Simulation summary

The Al_C-Mg_C complex in diamond (carbon) (charge +1, spin 1, about C3v symmetry, nucleus: C with 4 C at 1.53 to 1.54 Å, 2.39 Å from the atom with the most spin, mean of 6 alike) was studied in DD-PBE0 on HSE06 geometries, where its isotropic HFCC for ¹³C equals 10.8 MHz, its dipolar ¹³C hyperfine coupling constant T (A∥ = a_iso + 2T) equals 2.34 MHz and its integrated spin magnetization in the atom's Voronoi volume equals 0.033 electrons.

Cd in solid solution in tungsten disilicide in I4/mmm (chemical potentials bounded by the elemental phases or spontaneous vacancy formation, competing compounds not considered) was studied in PBEsol on r²SCAN geometries (remark: the same calculation in r2SCAN missed its lab check; may not be converged with the cell's size; this route is in doubt), where its activation energy for Si-vacancy-mediated diffusion at equilibrium under W-rich conditions, referenced to the most stable site equals 2.47 eV and its equilibrium activation energy for diffusion by the Si vacancy mechanism, relative to its most stable site (Si-rich limit) equals 3.14 eV.